Within HSE, SrZn2GeSi (space group I4mm) is found to have a theoretical band-gap energy of 0.00 eV. Within PET-OMAD-S (machine-learned potential), Y2PtSi (space group P21/m) is found to have a modulus of rigidity (Hill average) of 40.42 GPa, a Young's modulus E in the Hill approximation of 106.0 GPa, a Voigt-Reuss-Hill Poisson ratio ν_VRH of 0.311, a polycrystalline longitudinal elastic wave velocity vl of 4.388 km/s, a speed of sound (shear waves, polycrystal) of 2.298 km/s and a θD from elastic constants of 274.1 K. The (100) surface of In2Al3P2As3 (space group C2) (18.2 Å film) was studied in HISS, where its theoretical smallest direct gap equals 2.058 eV. A Se-for-S substitution (next to 1 Cd and 3 Hg) in ordered Mg0.125Cd0.125Hg0.75S (space group P-42m) (1 in 16) was studied in r²SCAN, where its lattice constant a equals 5.906 Å, its cell length c equals 11.79 Å, its mean dopant-site bond length (CN = 4) equals 2.651 Å and its relative change in volume per atom equals 0.802 %. Within r2SCAN+D3(BJ), the ordered In0.2Al0.8P0.4As0.6 (010) surface (space group Cm) (8.0 Å film) is found to have an E_vac − E_CBM of 4.10 eV. A Si-for-Ga substitution in La4GaSn3 (space group Pmm2) (1 in 4) was studied in HSE, where its average DOS within approximately ±0.4 eV of the Fermi level equals 0.637 states/eV per atom. Ag3I2ClBr6 (space group C2/m) was studied in HISS+SOC (remark: doubtful: it includes the strain energy of another functional's geometry), where its alloy formation enthalpy from the C2/m parent compounds AgIBr2 and AgClBr2 equals 2.867 meV per atom. the Ni3AgSn2Bi (010) surface (space group Cm) (4.2 Å film) was studied in LDA, where its average DOS within approximately ±0.2 eV of the Fermi level equals 0.904 states/eV per atom. the Sc4S (10-11) surface (space group R-3m) (5.8 Å film) was studied in r²SCAN (remark: doubtful: the cells may differ in a second way, such as a distortion that only some of them made, so their differences needn't come from the stated change), where its WF equals 3.40 eV. Within r²SCAN, the V2CrCo (110) surface (space group P4/mmm) (6.1 Å film) (remark: doubtful) is found to have a WF of 4.70 eV. An In-for-Mg substitution (next to 4 Mg and 4 Zr) in Mg2ZrRh (space group F-43m) (1 in 16) was studied in r²SCAN, where its lattice constant a equals 6.616 Å, its mean dopant-site bond length (CN = 8) equals 2.893 Å and its relative change in volume per atom equals 0.354 %. Pd substituting for Pt (next to 4 Cu and 8 Pt) in WPt6Cu (space group P4/mmm) (1 in 24) was studied in r2SCAN+rVV10, where its substitution energy E_sub equals 0.04 eV. ordered Ba0.5Sr0.5MnF6 (space group R-3m) was studied in HSE (remark: doubtful: it includes the strain energy of another functional's geometry), where its alloy formation enthalpy from the R-3m parent compounds SrMnF6 and BaMnF6 equals 0.621 meV per atom. Ag2H2OFI (space group P2_1) was studied in r²SCAN, where its lattice constant a equals 4.744 Å, its lattice constant b equals 7.826 Å and its cell length c equals 6.182 Å. Within r2SCAN+SOC, neutral H at an interstitial site in ZrTi2MoN2 (space group P2/m) (24-atom cell) is found to have an average DOS within approximately ±0.4 eV of the Fermi level of 0.431 states/eV per atom. A Mg-for-Sc substitution (site 1 of 3) in Sc5IrZn4 (space group P4/mmm) (1 in 20) was studied in MACE-MPA-0 (machine-learned potential), where its substitution energy E_sub equals 0.41 eV.